[MACE-MPA-0+D3(BJ) (machine-learned potential)] Zr2HfO6 [P-31m]: shear modulus (VRH average) = 96.03 GPa, Hill Young's modulus E_H = 248.4 GPa, second-order elastic constant C11 = 359.2 GPa, second-order elastic constant C12 = 169.0 GPa, second-order elastic constant C13 = 151.5 GPa, second-order elastic constant C33 = 216.3 GPa
[DFT (LDA)] SrLiNaSiO4 [I-4], (001) plane strained biaxially by -3%: calculated E_gap = 4.6 eV
[HSE06+D3(BJ)] GaBNAs [P-6m2], +1% biaxial strain in the (0001) plane: calculated E_g (direct) = 0.639 eV
[PET-OMat-S (machine-learned potential)] PtRh2V [Ama2]: lowest q = 0 optical phonon frequency ν_opt (minus sign if imaginary) = 59.45 cm⁻¹
[SevenNet-0 (machine-learned potential)] Sr2Sc3InO8 [Cm] (remark: without LO-TO splitting): top zone-centre optical mode = 630 cm⁻¹
[DFT-PBEsol] La2CdSiO6 [R-3], with the lattice vectors of MgLa2SiO6: lowest q = 0 optical phonon frequency ν_opt (minus sign if imaginary) = -56.98 cm⁻¹, mean high-frequency relative permittivity = 4.936, mean long-wavelength refractive index = 2.222, Δn (n_e − n_o) = -0.066
[DFT-HSE06] InCuZrHf [I4/mmm], P = 15 GPa: lowest q = 0 optical phonon frequency ν_opt (minus sign if imaginary) = 92.63 cm⁻¹
[PET-OMat-S (machine-learned potential)] TaFeIrAl [F-43m]: lowest q = 0 optical phonon frequency ν_opt (minus sign if imaginary) = 156.7 cm⁻¹